DFT results

- gas-phase ion-pair formation e⁻ + CF3C≡CF → CF3CC⁺ (rearranged) + F⁻ + e⁻, parent molecule: tetrafluoropropyne: ωB97M-V//ωB97X-D3(BJ) (remark: not checked against measurements) thermodynamic threshold (T = 0 K) 12.26 eV
- gas-phase DI process e⁻ + Sr(O2CH) → Sr + O2CH⁺ + 2e⁻ accompanied by isomerization of the fragment ion: ωB97M-V//ωB97X-D3(BJ) (remark: not checked against measurements) thermodynamic threshold (T = 0 K) 12.10 eV
- loss of a neutral Ni atom on electron ionization of gaseous Ni(PF3) to leave PF3⁺ and 2 free electrons: ωB97M-V//ωB97X-D3(BJ) (remark: not checked against measurements; unsure, as CCSD(T) disagrees; the double hybrid and the other functionals disagree) thermodynamic threshold (T = 0 K) 12.54 eV
- O⁻ production by DEA to gas-phase ReO2 with ReO as the neutral fragment: B2GP-PLYP-D3(BJ)//ωB97X-D3(BJ) (remark: not checked against measurements; a ground state's spin is unsure; lacks the spin-orbit correction) thermodynamic threshold (T = 0 K) 5.61 eV